First-principles data

ωB97M-V//ωB97X-D3(BJ) predicts that gaseous AcOEt (name: ethyl acetate) has an O 2p character of the orbital vacated on vertical ionization of 85 %, a C 2p character of the orbital vacated on vertical ionization of 10 % and a √⟨r²⟩ of the orbital emptied upon vertical ionization of 1.4 angstrom.
ωB97M-V//ωB97X-D3(BJ) gives gaseous CF3OCH3 (name: methyl trifluoromethyl ether) an O 2p character of the orbital vacated on vertical ionization of 66 %, a H 1s character of the orbital vacated on vertical ionization of 14 %, a C 2p character of the orbital vacated on vertical ionization of 10 %, a F 2p character of the orbital vacated on vertical ionization of 8 % and a √⟨r²⟩ of the orbital emptied upon vertical ionization of 1.3 angstrom.
ωB97M-V//ωB97X-D3(BJ) gives gaseous SnOBr2 (name: dibromooxotin) an O 2p character of the orbital vacated on vertical ionization of 90 %, a Br 4p character of the orbital vacated on vertical ionization of 6 % and a √⟨r²⟩ of the orbital emptied upon vertical ionization of 1.3 angstrom.
ωB97M-V//ωB97X-D3(BJ) predicts that gaseous Pb(OH)3 (name: trihydroxolead) has an O 2p character of the orbital vacated on vertical ionization of 52 %, a Pb 6s character of the orbital vacated on vertical ionization of 28 %, a Pb 6p character of the orbital vacated on vertical ionization of 14 % and a √⟨r²⟩ of the orbital emptied upon vertical ionization of 2.0 angstrom.
ωB97M-V//ωB97X-D3(BJ) gives gaseous HNO (name: nitroxyl) an O 2p character of the orbital vacated on vertical ionization of 55 %, a N 2p character of the orbital vacated on vertical ionization of 28 %, a H 1s character of the orbital vacated on vertical ionization of 8 %, a N 2s character of the orbital vacated on vertical ionization of 7 % and a √⟨r²⟩ of the orbital emptied upon vertical ionization of 1.2 angstrom.
ωB97M-V//ωB97X-D3(BJ) predicts that gaseous Ge(OH)(hfac) (name: (hexafluoroacetylacetonato)(hydroxo)germanium) has an O 2p character of the orbital vacated on vertical ionization of 40 %, a Ge 4s character of the orbital vacated on vertical ionization of 27 %, a Ge 4p character of the orbital vacated on vertical ionization of 18 %, a C 2p character of the orbital vacated on vertical ionization of 10 % and a √⟨r²⟩ of the orbital emptied upon vertical ionization of 2.0 angstrom.
ωB97M-V//ωB97X-D3(BJ) gives gaseous Si(O)Me2 (name: dimethyloxosilicon) an O 2p character of the orbital vacated on vertical ionization of 78 %, a C 2p character of the orbital vacated on vertical ionization of 15 % and a √⟨r²⟩ of the orbital emptied upon vertical ionization of 1.4 angstrom.
ωB97M-V//ωB97X-D3(BJ) predicts that gaseous nPrCHO (name: butanal) has an O 2p character of the orbital vacated on vertical ionization of 68 %, a C 2p character of the orbital vacated on vertical ionization of 16 %, a H 1s character of the orbital vacated on vertical ionization of 14 % and a √⟨r²⟩ of the orbital emptied upon vertical ionization of 1.4 angstrom.